Formula & System & Functional & Remark & Electromechanical coupling coefficient k_t² [%] \\
\hline
wurtzite AlN with Gd on 8.33% of the cation sites & (0001) film at -2% biaxial strain, one quasi-random Al44Gd4N48 cell & r²SCAN+rVV10 & this method missed its lab check & 4.3 \\
wurtzite Al0.75Sc0.25N with Y on 8.33% of the cation sites & (0001) film at 0% biaxial strain, one quasi-random Al32Sc12Y4N48 cell & PBEsol & the same calculation in r2SCAN+rVV10 missed its lab check & 20.2 \\
Mg-Ti co-doped wurtzite Al$_{0.67}$Sc$_{0.33}$N with 2.08% Mg and 2.08% Ti on the cation sites & zero external stress, random alloy modelled by one Al$_{30}$Sc$_{16}$TiMgN$_{48}$ SQS & r2SCAN & the same calculation in r2SCAN+rVV10 missed its lab check & 21.0 \\
wurtzite ZnO with S on 2.08% of the anion sites & stress-free, Zn48O47S cell & LDA & not checked against measurements & 7.3 \\